DFT results

According to HSE06 hybrid DFT, TlZnCl3 [Pnma, No. 62] has a computed bandgap energy of 4.47 eV.
At the HSE06 hybrid DFT level, PbGe13O28 [Cmmm, No. 65] shows a computed bandgap energy of 3.01 eV.
At the QSGW level, CuScSe2 [P3m1, No. 156] shows a computed bandgap energy of 1.92 eV.
According to DFT (PBE), ThSi2-type BaGe2 has a computed bandgap energy of 0.00 eV. Experiment gives BaGe2 (orthorhombic, Pnma) a band gap of 1.0 eV.
According to HSE06 hybrid DFT, Cs2Ge2O3 [I213, No. 199] has a computed bandgap energy of 2.44 eV.
At the HSE06 hybrid DFT level, defect chalcopyrite HgGa2Te4 [I-4] shows a computed bandgap energy of 1.53 eV.
According to HSE06 hybrid DFT, LiBeAs [P4/nmm, No. 129] has a computed bandgap energy of 1.58 eV.
According to r²SCAN+rVV10, Cs2S2 [Immm, No. 71] has a computed bandgap energy of 1.91 eV.
At the HSE06 hybrid DFT level, Li2SeO3 [C2/m, No. 12] shows a computed bandgap energy of 5.38 eV.
At the r2SCAN meta-GGA level, Ca2Ir2Si [C2/c, No. 15] shows a computed bandgap energy of 0.00 eV.
According to r2SCAN meta-GGA, Ti3Nb7Ge6 [P-62m, No. 189] has a computed bandgap energy of 0.00 eV.
According to HSE06 hybrid DFT, NaCuSe [P63/mmc, No. 194] has a computed bandgap energy of 1.15 eV.